Within r2SCAN+rVV10, LaMgBi2 (space group P4/nmm) is found to have a spin contribution to the total magnetic moment with SOC of 0.39 μB per formula unit. monoclinic Tl₂ZnNp₃O₁₂ (space group C2/m) was studied in r2SCAN meta-GGA, where its spin contribution to the total magnetic moment with SOC equals 0.88 μB per formula unit. Within r2SCAN meta-GGA, trigonal K₃YPu₂O₉ (space group P3̄m1) is found to have a spin contribution to the total magnetic moment with SOC of 1.87 μB per formula unit. hexagonal Y₆GaSb₂ (space group P6̄2m) was studied in r2SCAN+rVV10, where its spin contribution to the total magnetic moment with SOC equals 5.90 μB per formula unit. La8Ir4Pd (space group C2/m) was studied in r2SCAN meta-GGA, where its spin contribution to the total magnetic moment with SOC equals 0.24 μB per formula unit. Within r2SCAN meta-GGA, monoclinic Tl₂MgNp₃O₁₂ (space group C2/m) is found to have a spin contribution to the total magnetic moment with SOC of 0.95 μB per formula unit. Within r2SCAN meta-GGA, cubic SrHg₄F₁₂ (space group Im3̄) is found to have a spin contribution to the total magnetic moment with SOC of 0.83 μB per formula unit. Within r2SCAN+rVV10, monoclinic AuNb₈Se₂₀ (space group C2/m) is found to have a spin contribution to the total magnetic moment with SOC of 1.62 μB per formula unit. rhombohedral YBi₃Ru₄O₁₄ (space group R3̄m) was studied in r2SCAN meta-GGA, where its spin contribution to the total magnetic moment with SOC equals 0.34 μB per formula unit. monoclinic FeAuO (space group Cm) was studied in r2SCAN meta-GGA, where its spin contribution to the total magnetic moment with SOC equals 1.95 μB per formula unit. Within r2SCAN meta-GGA, orthorhombic Ba₆MgAu₂ (space group Immm) is found to have a spin contribution to the total magnetic moment with SOC of 0.62 μB per formula unit. monoclinic Ni₅Sn (space group C2/m) was studied in r2SCAN meta-GGA, where its spin contribution to the total magnetic moment with SOC equals 1.50 μB per formula unit. Within r2SCAN+rVV10, La8ZnBi5 (space group I-4) is found to have a spin contribution to the total magnetic moment with SOC of 1.43 μB per formula unit. Within r2SCAN meta-GGA, monoclinic La₆IrAu₂ (space group P2₁/c) is found to have a spin contribution to the total magnetic moment with SOC of 0.60 μB per formula unit. orthorhombic Y₆IrS₄ (space group Cmcm) was studied in r2SCAN meta-GGA, where its spin contribution to the total magnetic moment with SOC equals 0.53 μB per formula unit. monoclinic FeTeSe (space group P2/m) was studied in r2SCAN meta-GGA, where its spin contribution to the total magnetic moment with SOC equals 0.12 μB per formula unit.